Simulation summary

Mg2GdAg (space group No. 139) / DFT-PBEsol / unit-cell parameter a: 4.933 Å / lattice constant c: 7.021 Å / density ρ: 6.099 g/cm³ / mean nearest-neighbour distance: 3.027 Å
La3Ni2N6 (space group I4/mmm), at 3 GPa / DFT (r2SCAN) / unit-cell parameter a: 3.789 Å / lattice constant c: 20.05 Å / density ρ: 7.130 g/cm³ / mean nearest-neighbour distance: 2.052 Å / minimum first-shell distance around La: 2.437 Å / distance from La to its farthest first-shell neighbor: 2.698 Å